DFT-LDA gives SiGa (I-4m2) (on the lattice of SiSn) a mean distance to the nearest neighbour of 2.735 Å and a mean distance from the Ga site to its 6 nearest neighbours of 2.813 Å.
r2SCAN+D3(BJ) predicts that NbSTe (P-6m2) (+1.2% shear strain between [1-100] and [0001]) has a mean distance to the nearest neighbour of 2.638 Å, a shortest distance from Nb to its first shell of neighbours of 2.502 Å and a longest distance from Nb to its first shell of neighbours of 2.777 Å.
DFT (PBEsol) predicts that ordered HgS0.5Te0.5 (No. 166) (same cell size and shape as Pb2STe) has a mean distance to the nearest neighbour of 3.037 Å and a mean distance from the Hg site to its 6 nearest neighbours of 3.086 Å.
DFT (PBE) predicts that a freestanding sheet of ordered Cd0.5Hg0.5Br2 (same cell size and shape as CdHgCl4) has a mean distance to the nearest neighbour of 2.806 Å, a height between the outermost atoms of 3.343 Å and a mean distance from the Br site to its 3 nearest neighbours of 2.819 Å.